{"formula": "Ag_5 on hydroxylated m-HfO2(-111) (2.3 terminal and 2.3 bridging OH groups per nm²)", "case": "lowest-energy flat-lying configuration", "xc": "r²SCAN+rVV10", "shortest Ag-Ag distance within the cluster [Å]": 2.65, "shortest distance to a surface O atom [Å]": 2.32, "net Bader charge on the cluster [e]": 0.13, "net Hirshfeld spin moment on the cluster [μB]": 0.7, "adhesion energy against the free cluster frozen in this shape (positive if bound) [eV]": 2.88}